Relaxed structures from a DFT study of CH3CHOH adsorbed on Ir(111) precovered with 1.9 (Cp) per nm²

They can include metastable forms and reference structures, such as a clean host or a free molecule. Learned potentials proposed many of the starting structures, and made any amorphous part.

A slab (C17H20Ir150O), relaxed in rev-vdW-DF2 with the first 100 atoms held:
188
Lattice="13.643 0 0 -6.8215 11.8152 0 0 0 27.5" pbc="T T F"
Ir 1.364 0.788 6
Ir 4.093 0.788 6
Ir 6.821 0.788 6
Ir 9.55 0.788 6
Ir 12.279 0.788 6
Ir 0 3.151 6
Ir 2.729 3.151 6
Ir 5.457 3.151 6
Ir 8.186 3.151 6
Ir 10.914 3.151 6
Ir -1.364 5.514 6
Ir 1.364 5.514 6
Ir 4.093 5.514 6
Ir 6.822 5.514 6
Ir 9.55 5.514 6
Ir -2.729 7.877 6
Ir 0 7.877 6
Ir 2.729 7.877 6
Ir 5.457 7.877 6
Ir 8.186 7.877 6
Ir -4.093 10.24 6
Ir -1.364 10.24 6
Ir 1.364 10.24 6
Ir 4.093 10.24 6
Ir 6.822 10.24 6
Ir 0 0 8.228
Ir 2.729 0 8.228
Ir 5.457 0 8.228
Ir 8.186 0 8.228
Ir 10.914 0 8.228
Ir -1.364 2.363 8.228
Ir 1.364 2.363 8.228
Ir 4.093 2.363 8.228
Ir 6.822 2.363 8.228
Ir 9.55 2.363 8.228
Ir -2.729 4.726 8.228
Ir 0 4.726 8.228
Ir 2.729 4.726 8.228
Ir 5.457 4.726 8.228
Ir 8.186 4.726 8.228
Ir -4.093 7.089 8.228
Ir -1.364 7.089 8.228
Ir 1.364 7.089 8.228
Ir 4.093 7.089 8.228
Ir 6.821 7.089 8.228
Ir -5.457 9.452 8.228
Ir -2.729 9.452 8.228
Ir 0 9.452 8.228
Ir 2.729 9.452 8.228
Ir 5.457 9.452 8.228
Ir 0 1.575 10.456
Ir 2.729 1.575 10.456
Ir 5.457 1.575 10.456
Ir 8.186 1.575 10.456
Ir 10.914 1.575 10.456
Ir -1.364 3.938 10.456
Ir 1.364 3.938 10.456
Ir 4.093 3.938 10.456
Ir 6.822 3.938 10.456
Ir 9.55 3.938 10.456
Ir -2.729 6.301 10.456
Ir 0 6.301 10.456
Ir 2.729 6.301 10.456
Ir 5.457 6.301 10.456
Ir 8.186 6.301 10.456
Ir -4.093 8.665 10.456
Ir -1.364 8.665 10.456
Ir 1.364 8.665 10.456
Ir 4.093 8.665 10.456
Ir 6.821 8.665 10.456
Ir -5.457 11.027 10.456
Ir -2.729 11.027 10.456
Ir 0 11.027 10.456
Ir 2.729 11.027 10.456
Ir 5.457 11.027 10.456
Ir 1.364 0.788 12.684
Ir 4.093 0.788 12.684
Ir 6.821 0.788 12.684
Ir 9.55 0.788 12.684
Ir 12.279 0.788 12.684
Ir 0 3.151 12.684
Ir 2.729 3.151 12.684
Ir 5.457 3.151 12.684
Ir 8.186 3.151 12.684
Ir 10.914 3.151 12.684
Ir -1.364 5.514 12.684
Ir 1.364 5.514 12.684
Ir 4.093 5.514 12.684
Ir 6.822 5.514 12.684
Ir 9.55 5.514 12.684
Ir -2.729 7.877 12.684
Ir 0 7.877 12.684
Ir 2.729 7.877 12.684
Ir 5.457 7.877 12.684
Ir 8.186 7.877 12.684
Ir -4.093 10.24 12.684
Ir -1.364 10.24 12.684
Ir 1.364 10.24 12.684
Ir 4.093 10.24 12.684
Ir 6.822 10.24 12.684
Ir 0 0.01 14.902
Ir 2.732 0.004 14.898
Ir 5.464 0.007 14.917
Ir 10.911 0.013 14.908
Ir 1.363 2.344 14.94
Ir 9.556 2.346 14.925
Ir 4.106 2.362 14.895
Ir 6.811 2.355 14.902
Ir 12.278 2.357 14.908
Ir -0.008 4.721 14.899
Ir 2.726 4.727 14.89
Ir 5.469 4.731 14.892
Ir 8.192 4.737 14.915
Ir 10.916 4.718 14.899
Ir -1.363 7.102 14.908
Ir 1.362 7.107 14.902
Ir 4.099 7.09 14.892
Ir 6.826 7.089 14.909
Ir 9.538 7.078 14.906
Ir -2.72 9.432 14.908
Ir 2.717 9.442 14.915
Ir 8.173 9.442 14.903
Ir -0.002 9.451 14.915
Ir 5.473 9.453 14.918
Ir 1.358 11.811 14.899
Ir 6.816 3.902 17.05
Ir 0.003 6.271 17.047
Ir -4.082 8.667 17.046
Ir 4.08 8.671 17.05
Ir -2.76 11.009 17.038
Ir 5.457 11.014 17.047
Ir 2.737 1.584 17.096
Ir 8.156 1.568 17.08
Ir 9.53 3.943 17.057
Ir -1.363 3.965 17.145
Ir 1.392 3.97 17.051
Ir 4.083 3.967 17.054
Ir -2.733 6.282 17.061
Ir 2.736 6.29 17.062
Ir 5.432 6.287 17.14
Ir -5.446 11.034 17.063
Ir 0.007 11.047 17.149
Ir 2.733 11.034 17.053
Ir 5.427 1.586 17.248
Ir 0.013 1.57 17.271
Ir 10.875 1.574 17.281
Ir 8.197 6.272 17.28
Ir -1.394 8.652 17.275
Ir 1.393 8.653 17.271
Ir 6.812 8.692 17.274
C -1.354 3.38 19.194
C 5.931 6.579 19.191
C 0.03 10.443 19.194
H 3.174 0.425 19.279
C -0.624 1.099 19.316
C 11.529 1.107 19.321
O 3.345 1.396 19.323
C 4.827 1.571 19.264
C -0.172 2.464 19.271
C 11.098 2.478 19.276
C 7.311 6.005 19.275
C 8.278 7.069 19.316
C 6.129 8.06 19.269
C -0.738 8.17 19.307
C 0.752 8.156 19.305
C 7.535 8.361 19.312
C -1.165 9.544 19.275
C 1.205 9.52 19.272
H 5.256 0.675 19.737
H 0.791 2.795 19.665
H 10.144 2.826 19.677
H 4.637 3.691 19.676
H 7.492 5.009 19.68
H 1.317 7.327 19.732
H 5.355 8.717 19.671
H 2.162 9.85 19.68
H -2.115 9.887 19.69
H -0.055 0.279 19.754
H 10.953 0.296 19.767
H -1.346 4.269 19.837
H 5.158 6.138 19.832
H 9.27 6.98 19.76
H -1.315 7.357 19.751
H 7.958 9.264 19.755
H 0.057 11.323 19.849
C 5.132 2.798 20.094
H 6.217 2.979 20.092
H 4.788 2.661 21.135

A slab (C17H20Ir150O), relaxed in rev-vdW-DF2 with the first 100 atoms held:
188
Lattice="13.643 0 0 -6.8215 11.8152 0 0 0 27.5" pbc="T T F"
Ir 1.364 0.788 6
Ir 4.093 0.788 6
Ir 6.821 0.788 6
Ir 9.55 0.788 6
Ir 12.279 0.788 6
Ir 0 3.151 6
Ir 2.729 3.151 6
Ir 5.457 3.151 6
Ir 8.186 3.151 6
Ir 10.914 3.151 6
Ir -1.364 5.514 6
Ir 1.364 5.514 6
Ir 4.093 5.514 6
Ir 6.822 5.514 6
Ir 9.55 5.514 6
Ir -2.729 7.877 6
Ir 0 7.877 6
Ir 2.729 7.877 6
Ir 5.457 7.877 6
Ir 8.186 7.877 6
Ir -4.093 10.24 6
Ir -1.364 10.24 6
Ir 1.364 10.24 6
Ir 4.093 10.24 6
Ir 6.822 10.24 6
Ir 0 0 8.228
Ir 2.729 0 8.228
Ir 5.457 0 8.228
Ir 8.186 0 8.228
Ir 10.914 0 8.228
Ir -1.364 2.363 8.228
Ir 1.364 2.363 8.228
Ir 4.093 2.363 8.228
Ir 6.822 2.363 8.228
Ir 9.55 2.363 8.228
Ir -2.729 4.726 8.228
Ir 0 4.726 8.228
Ir 2.729 4.726 8.228
Ir 5.457 4.726 8.228
Ir 8.186 4.726 8.228
Ir -4.093 7.089 8.228
Ir -1.364 7.089 8.228
Ir 1.364 7.089 8.228
Ir 4.093 7.089 8.228
Ir 6.821 7.089 8.228
Ir -5.457 9.452 8.228
Ir -2.729 9.452 8.228
Ir 0 9.452 8.228
Ir 2.729 9.452 8.228
Ir 5.457 9.452 8.228
Ir 0 1.575 10.456
Ir 2.729 1.575 10.456
Ir 5.457 1.575 10.456
Ir 8.186 1.575 10.456
Ir 10.914 1.575 10.456
Ir -1.364 3.938 10.456
Ir 1.364 3.938 10.456
Ir 4.093 3.938 10.456
Ir 6.822 3.938 10.456
Ir 9.55 3.938 10.456
Ir -2.729 6.301 10.456
Ir 0 6.301 10.456
Ir 2.729 6.301 10.456
Ir 5.457 6.301 10.456
Ir 8.186 6.301 10.456
Ir -4.093 8.665 10.456
Ir -1.364 8.665 10.456
Ir 1.364 8.665 10.456
Ir 4.093 8.665 10.456
Ir 6.821 8.665 10.456
Ir -5.457 11.027 10.456
Ir -2.729 11.027 10.456
Ir 0 11.027 10.456
Ir 2.729 11.027 10.456
Ir 5.457 11.027 10.456
Ir 1.364 0.788 12.684
Ir 4.093 0.788 12.684
Ir 6.821 0.788 12.684
Ir 9.55 0.788 12.684
Ir 12.279 0.788 12.684
Ir 0 3.151 12.684
Ir 2.729 3.151 12.684
Ir 5.457 3.151 12.684
Ir 8.186 3.151 12.684
Ir 10.914 3.151 12.684
Ir -1.364 5.514 12.684
Ir 1.364 5.514 12.684
Ir 4.093 5.514 12.684
Ir 6.822 5.514 12.684
Ir 9.55 5.514 12.684
Ir -2.729 7.877 12.684
Ir 0 7.877 12.684
Ir 2.729 7.877 12.684
Ir 5.457 7.877 12.684
Ir 8.186 7.877 12.684
Ir -4.093 10.24 12.684
Ir -1.364 10.24 12.684
Ir 1.364 10.24 12.684
Ir 4.093 10.24 12.684
Ir 6.822 10.24 12.684
Ir 0.001 0.019 14.905
Ir 2.731 0.002 14.895
Ir 5.456 0.012 14.903
Ir 10.915 0.019 14.903
Ir 1.362 2.349 14.946
Ir -1.364 2.363 14.912
Ir 4.1 2.362 14.893
Ir 6.815 2.359 14.897
Ir 9.561 2.355 14.921
Ir -2.723 4.728 14.919
Ir -0.006 4.727 14.913
Ir 2.723 4.742 14.913
Ir 5.462 4.729 14.878
Ir 8.188 4.737 14.912
Ir -1.365 7.077 14.918
Ir 1.361 7.09 14.913
Ir 4.073 7.081 14.901
Ir 6.84 7.08 14.903
Ir 9.549 7.087 14.913
Ir -5.439 9.44 14.902
Ir -2.739 9.437 14.901
Ir 0.01 9.445 14.919
Ir 2.712 9.443 14.901
Ir 5.454 9.454 14.904
Ir 1.363 11.814 14.887
Ir 1.391 3.93 17.041
Ir 9.511 3.917 17.039
Ir -1.37 8.701 17.036
Ir 4.12 8.684 17.044
Ir 6.788 8.683 17.041
Ir 5.455 10.993 17.046
Ir 2.741 1.577 17.097
Ir 8.15 1.558 17.078
Ir -1.367 3.941 17.137
Ir 6.798 3.925 17.068
Ir 4.112 3.961 17.053
Ir -2.729 6.295 17.135
Ir -0.007 6.299 17.139
Ir 5.454 6.286 17.056
Ir -5.447 11.03 17.062
Ir -2.728 11.016 17.059
Ir 2.704 11.038 17.067
Ir 0 11.054 17.078
Ir 0.015 1.557 17.278
Ir 5.432 1.58 17.256
Ir 10.865 1.565 17.279
Ir 2.752 6.287 17.28
Ir 8.149 6.274 17.275
Ir -4.095 8.691 17.28
Ir 1.349 8.705 17.278
C -1.361 3.361 19.19
C -3.234 6.575 19.187
C 0.493 6.593 19.191
H 3.251 0.389 19.279
C 11.517 1.088 19.315
C 13.006 1.076 19.312
C 4.869 1.569 19.282
C -0.182 2.44 19.273
C 11.088 2.46 19.274
C 1.874 6.02 19.275
C 9.028 6.003 19.27
C 2.841 7.086 19.313
C 8.062 7.069 19.31
C -3.429 8.057 19.273
C 0.691 8.076 19.273
C 2.097 8.376 19.313
C 8.808 8.36 19.311
O 3.398 1.363 19.359
H 5.334 0.677 19.731
H 0.778 2.761 19.683
H 10.137 2.803 19.684
H 4.637 3.685 19.696
H 2.059 5.026 19.688
H 8.841 5.01 19.68
H -2.661 8.713 19.685
H -0.075 8.735 19.685
H -0.073 0.253 19.752
H 10.938 0.277 19.759
H -1.354 4.24 19.846
H -2.472 6.134 19.843
H -0.268 6.154 19.849
H 3.834 6.999 19.755
H 7.07 6.982 19.754
H -5.259 9.26 19.757
H 2.519 9.28 19.753
C 5.162 2.804 20.104
H 6.24 3.021 20.08
H 4.842 2.656 21.151

A slab (C17H20Ir150O), relaxed in rev-vdW-DF2 with the first 100 atoms held:
188
Lattice="13.643 0 0 -6.8215 11.8152 0 0 0 27.5" pbc="T T F"
Ir 1.364 0.788 6
Ir 4.093 0.788 6
Ir 6.821 0.788 6
Ir 9.55 0.788 6
Ir 12.279 0.788 6
Ir 0 3.151 6
Ir 2.729 3.151 6
Ir 5.457 3.151 6
Ir 8.186 3.151 6
Ir 10.914 3.151 6
Ir -1.364 5.514 6
Ir 1.364 5.514 6
Ir 4.093 5.514 6
Ir 6.822 5.514 6
Ir 9.55 5.514 6
Ir -2.729 7.877 6
Ir 0 7.877 6
Ir 2.729 7.877 6
Ir 5.457 7.877 6
Ir 8.186 7.877 6
Ir -4.093 10.24 6
Ir -1.364 10.24 6
Ir 1.364 10.24 6
Ir 4.093 10.24 6
Ir 6.822 10.24 6
Ir 0 0 8.228
Ir 2.729 0 8.228
Ir 5.457 0 8.228
Ir 8.186 0 8.228
Ir 10.914 0 8.228
Ir -1.364 2.363 8.228
Ir 1.364 2.363 8.228
Ir 4.093 2.363 8.228
Ir 6.822 2.363 8.228
Ir 9.55 2.363 8.228
Ir -2.729 4.726 8.228
Ir 0 4.726 8.228
Ir 2.729 4.726 8.228
Ir 5.457 4.726 8.228
Ir 8.186 4.726 8.228
Ir -4.093 7.089 8.228
Ir -1.364 7.089 8.228
Ir 1.364 7.089 8.228
Ir 4.093 7.089 8.228
Ir 6.821 7.089 8.228
Ir -5.457 9.452 8.228
Ir -2.729 9.452 8.228
Ir 0 9.452 8.228
Ir 2.729 9.452 8.228
Ir 5.457 9.452 8.228
Ir 0 1.575 10.456
Ir 2.729 1.575 10.456
Ir 5.457 1.575 10.456
Ir 8.186 1.575 10.456
Ir 10.914 1.575 10.456
Ir -1.364 3.938 10.456
Ir 1.364 3.938 10.456
Ir 4.093 3.938 10.456
Ir 6.822 3.938 10.456
Ir 9.55 3.938 10.456
Ir -2.729 6.301 10.456
Ir 0 6.301 10.456
Ir 2.729 6.301 10.456
Ir 5.457 6.301 10.456
Ir 8.186 6.301 10.456
Ir -4.093 8.665 10.456
Ir -1.364 8.665 10.456
Ir 1.364 8.665 10.456
Ir 4.093 8.665 10.456
Ir 6.821 8.665 10.456
Ir -5.457 11.027 10.456
Ir -2.729 11.027 10.456
Ir 0 11.027 10.456
Ir 2.729 11.027 10.456
Ir 5.457 11.027 10.456
Ir 1.364 0.788 12.684
Ir 4.093 0.788 12.684
Ir 6.821 0.788 12.684
Ir 9.55 0.788 12.684
Ir 12.279 0.788 12.684
Ir 0 3.151 12.684
Ir 2.729 3.151 12.684
Ir 5.457 3.151 12.684
Ir 8.186 3.151 12.684
Ir 10.914 3.151 12.684
Ir -1.364 5.514 12.684
Ir 1.364 5.514 12.684
Ir 4.093 5.514 12.684
Ir 6.822 5.514 12.684
Ir 9.55 5.514 12.684
Ir -2.729 7.877 12.684
Ir 0 7.877 12.684
Ir 2.729 7.877 12.684
Ir 5.457 7.877 12.684
Ir 8.186 7.877 12.684
Ir -4.093 10.24 12.684
Ir -1.364 10.24 12.684
Ir 1.364 10.24 12.684
Ir 4.093 10.24 12.684
Ir 6.822 10.24 12.684
Ir 5.461 0.013 14.906
Ir 8.187 0.008 14.892
Ir 10.918 0.015 14.918
Ir 1.363 2.364 14.89
Ir 4.105 2.354 14.904
Ir 6.824 2.354 14.917
Ir 9.55 2.365 14.915
Ir 12.263 2.357 14.902
Ir -0.003 4.734 14.9
Ir 2.732 4.744 14.909
Ir 5.462 4.723 14.888
Ir 8.202 4.721 14.922
Ir 10.9 4.718 14.907
Ir -4.094 7.094 14.9
Ir -1.359 7.089 14.9
Ir 1.366 7.095 14.911
Ir 4.081 7.084 14.9
Ir 6.817 7.106 14.917
Ir 2.716 9.447 14.907
Ir 5.466 9.443 14.908
Ir -2.732 9.452 14.905
Ir 0.015 9.451 14.919
Ir 8.183 9.453 14.91
Ir -6.81 11.806 14.899
Ir -4.101 11.808 14.908
Ir -1.338 3.948 17.048
Ir 1.359 3.905 17.049
Ir 4.104 8.668 17.041
Ir 5.445 11.031 17.042
Ir 8.172 1.549 17.146
Ir 0.016 1.587 17.057
Ir 2.712 1.592 17.062
Ir 4.105 3.945 17.066
Ir 6.786 3.954 17.057
Ir -2.729 6.316 17.066
Ir -0.027 6.287 17.144
Ir 5.452 6.279 17.067
Ir 8.182 6.285 17.059
Ir -1.386 8.679 17.053
Ir -2.71 11.043 17.051
Ir 0 11.039 17.073
Ir 2.725 11.014 17.052
Ir -4.067 8.648 17.151
Ir 5.416 1.586 17.257
Ir 10.937 1.557 17.265
Ir 9.535 3.965 17.269
Ir 2.741 6.276 17.277
Ir 6.8 8.644 17.276
Ir 1.349 8.69 17.279
Ir -5.448 11.055 17.265
C 8.718 1.821 19.193
C 0.479 6.577 19.193
C -4.582 8.941 19.194
C 10.113 1.287 19.269
C 11.047 2.38 19.301
C 8.871 3.308 19.272
C 10.268 3.65 19.307
C 1.857 6 19.273
C 2.826 7.062 19.318
C 0.679 8.057 19.276
C 2.085 8.355 19.32
C 7.677 8.38 19.274
C 6.722 9.456 19.314
C -4.759 10.423 19.275
C -6.161 10.739 19.314
H -1.023 11.447 19.334
C 5.24 1.508 19.384
H 10.322 0.299 19.682
H 3.114 1.89 19.672
H 6.193 1.959 19.712
H 12.05 2.323 19.727
H 8.081 3.943 19.675
H 10.666 4.563 19.749
H 2.034 5 19.673
H 7.486 7.385 19.681
H -0.092 8.713 19.684
H -3.969 11.068 19.664
H 4.154 3.336 19.79
H -0.292 6.134 19.835
H 3.819 6.967 19.76
H -3.812 8.491 19.833
H 2.507 9.257 19.764
H 5.729 9.38 19.759
H -6.571 11.648 19.755
O 5.15 0.164 19.854
H 7.981 1.349 19.854
C 4.094 2.261 20.027
H 4.137 2.13 21.124

A slab (C17H20Ir150O), relaxed in rev-vdW-DF2 with the first 100 atoms held:
188
Lattice="13.643 0 0 -6.8215 11.8152 0 0 0 27.5" pbc="T T F"
Ir 1.364 0.788 6
Ir 4.093 0.788 6
Ir 6.821 0.788 6
Ir 9.55 0.788 6
Ir 12.279 0.788 6
Ir 0 3.151 6
Ir 2.729 3.151 6
Ir 5.457 3.151 6
Ir 8.186 3.151 6
Ir 10.914 3.151 6
Ir -1.364 5.514 6
Ir 1.364 5.514 6
Ir 4.093 5.514 6
Ir 6.822 5.514 6
Ir 9.55 5.514 6
Ir -2.729 7.877 6
Ir 0 7.877 6
Ir 2.729 7.877 6
Ir 5.457 7.877 6
Ir 8.186 7.877 6
Ir -4.093 10.24 6
Ir -1.364 10.24 6
Ir 1.364 10.24 6
Ir 4.093 10.24 6
Ir 6.822 10.24 6
Ir 0 0 8.228
Ir 2.729 0 8.228
Ir 5.457 0 8.228
Ir 8.186 0 8.228
Ir 10.914 0 8.228
Ir -1.364 2.363 8.228
Ir 1.364 2.363 8.228
Ir 4.093 2.363 8.228
Ir 6.822 2.363 8.228
Ir 9.55 2.363 8.228
Ir -2.729 4.726 8.228
Ir 0 4.726 8.228
Ir 2.729 4.726 8.228
Ir 5.457 4.726 8.228
Ir 8.186 4.726 8.228
Ir -4.093 7.089 8.228
Ir -1.364 7.089 8.228
Ir 1.364 7.089 8.228
Ir 4.093 7.089 8.228
Ir 6.821 7.089 8.228
Ir -5.457 9.452 8.228
Ir -2.729 9.452 8.228
Ir 0 9.452 8.228
Ir 2.729 9.452 8.228
Ir 5.457 9.452 8.228
Ir 0 1.575 10.456
Ir 2.729 1.575 10.456
Ir 5.457 1.575 10.456
Ir 8.186 1.575 10.456
Ir 10.914 1.575 10.456
Ir -1.364 3.938 10.456
Ir 1.364 3.938 10.456
Ir 4.093 3.938 10.456
Ir 6.822 3.938 10.456
Ir 9.55 3.938 10.456
Ir -2.729 6.301 10.456
Ir 0 6.301 10.456
Ir 2.729 6.301 10.456
Ir 5.457 6.301 10.456
Ir 8.186 6.301 10.456
Ir -4.093 8.665 10.456
Ir -1.364 8.665 10.456
Ir 1.364 8.665 10.456
Ir 4.093 8.665 10.456
Ir 6.821 8.665 10.456
Ir -5.457 11.027 10.456
Ir -2.729 11.027 10.456
Ir 0 11.027 10.456
Ir 2.729 11.027 10.456
Ir 5.457 11.027 10.456
Ir 1.364 0.788 12.684
Ir 4.093 0.788 12.684
Ir 6.821 0.788 12.684
Ir 9.55 0.788 12.684
Ir 12.279 0.788 12.684
Ir 0 3.151 12.684
Ir 2.729 3.151 12.684
Ir 5.457 3.151 12.684
Ir 8.186 3.151 12.684
Ir 10.914 3.151 12.684
Ir -1.364 5.514 12.684
Ir 1.364 5.514 12.684
Ir 4.093 5.514 12.684
Ir 6.822 5.514 12.684
Ir 9.55 5.514 12.684
Ir -2.729 7.877 12.684
Ir 0 7.877 12.684
Ir 2.729 7.877 12.684
Ir 5.457 7.877 12.684
Ir 8.186 7.877 12.684
Ir -4.093 10.24 12.684
Ir -1.364 10.24 12.684
Ir 1.364 10.24 12.684
Ir 4.093 10.24 12.684
Ir 6.822 10.24 12.684
Ir 0.006 0.016 14.901
Ir 2.725 0.014 14.902
Ir 12.279 2.347 14.947
Ir 1.36 2.361 14.911
Ir 4.075 2.354 14.913
Ir 6.813 2.374 14.882
Ir 9.556 2.364 14.904
Ir -2.725 4.736 14.904
Ir 0.008 4.733 14.927
Ir 2.721 4.724 14.898
Ir 5.454 4.746 14.908
Ir 8.188 4.749 14.901
Ir -1.361 7.091 14.915
Ir 1.349 7.081 14.912
Ir 4.099 7.077 14.915
Ir 6.821 7.085 14.909
Ir 9.55 7.076 14.926
Ir -2.714 9.445 14.914
Ir -0.009 9.44 14.907
Ir 5.465 9.443 14.893
Ir 8.185 9.446 14.902
Ir 2.727 9.459 14.904
Ir -1.365 11.813 14.883
Ir 1.38 11.805 14.9
Ir 4.093 11.807 14.891
Ir -1.391 3.933 17.043
Ir 6.821 3.904 17.043
Ir -4.091 8.706 17.037
Ir 4.063 8.687 17.046
Ir -5.454 11.006 17.044
Ir 5.46 11.01 17.046
Ir 5.477 1.569 17.068
Ir 8.15 1.591 17.057
Ir 10.899 1.567 17.104
Ir 1.382 3.948 17.141
Ir 4.105 3.945 17.052
Ir 9.546 3.93 17.07
Ir -2.733 6.286 17.143
Ir 2.731 6.296 17.066
Ir 1.393 8.698 17.051
Ir 6.817 8.694 17.145
Ir -2.702 11.044 17.063
Ir 0 11.056 17.069
Ir 2.738 11.05 17.234
Ir -0.019 1.561 17.269
Ir 2.765 1.567 17.279
Ir 0.022 6.304 17.276
Ir 5.417 6.304 17.273
Ir 8.193 6.296 17.268
Ir -1.368 8.712 17.28
C 1.366 3.352 19.193
C -2.234 6.611 19.193
C 6.793 8.105 19.192
C 0.632 1.068 19.307
C 2.122 1.076 19.313
O 10.422 1.104 19.332
H 9.679 1.752 19.322
C 0.182 2.434 19.267
C 2.555 2.447 19.278
C 6.062 5.823 19.313
C 7.551 5.831 19.31
C -0.856 6.037 19.272
C 0.115 7.096 19.314
C 5.612 7.188 19.272
C 7.981 7.202 19.265
C -2.031 8.094 19.274
C -0.623 8.389 19.314
C 2.981 11.562 19.259
H 0.06 0.252 19.749
H 2.7 0.26 19.747
H -0.78 2.747 19.679
H 3.508 2.789 19.682
H -0.687 5.043 19.686
H 5.496 4.999 19.749
H 8.128 5.015 19.749
H 4.655 7.521 19.675
H 8.927 7.553 19.675
H -2.789 8.762 19.686
H 4.869 10.591 19.706
H 1.973 11.659 19.694
H 1.373 4.234 19.848
H -2.991 6.161 19.849
H 1.111 7.005 19.752
H 6.793 8.988 19.844
H -0.198 9.293 19.753
H 3.421 9.643 20.116
C 3.845 10.658 20.111
H 3.898 11.036 21.148
